Computed values

Calculations on SbSeBr in Pnma, orthorhombic with DFT (r2SCAN) yield an electron band mass of 0.36 m_e. With DFT (r2SCAN), we obtain for Ti6RuAs in Pm-3, cubic (remark: the magnetic order is undecided) a net magnetic moment μ of 0.10 μB per atom. With hybrid DFT (HSE06), we obtain for Cs2PdICl5 in I4mm, tetragonal a computed bandgap energy of 1.28 eV. With PBEsol, quasi-harmonic to first order, we obtain for Sc3InO in Pm-3m, cubic a PBEsol mean coefficient of linear thermal expansion (CLTE) between 300 and 1000 K of 12.8 ×10⁻⁶ K⁻¹, an α_L (directional mean, 300 K, PBEsol) of 11.4 ×10⁻⁶ K⁻¹ and a mode-averaged Grüneisen parameter at 300 K calculated with the PBEsol functional of 1.61.